Calculated properties

amorphous Sb25Se75; r²SCAN+rVV10; high-frequency dielectric constant 8.82; ε(0) 15.8
amorphous Sb17Se83; r²SCAN+rVV10; high-frequency dielectric constant 8.17; ε(0) 12.1
amorphous Sb33Se67; r²SCAN+rVV10; high-frequency dielectric constant 9.79; ε(0) 22.4